Calculated properties

r2SCAN+U gives a neutral vacancy on the barium sublattice (V_Ba) in Ba3NiRu2O9 (barium nickel ruthenium oxide) (space group No. 194) (Wyckoff 4f, x = 1/3, y = 2/3, z = 0.09, barium-rich growth) a formation enthalpy of 8.4 eV.